1. Sc$_{4}$FePd$_{3}$Sb$_{4}$ [#215]: r2SCAN+rVV10 ΔH$_{f}$ -0.97 eV/atom
2. B$_{2}$SO$_{6}$ [#5]: HSE06 ΔH$_{f}$ -1.81 eV/atom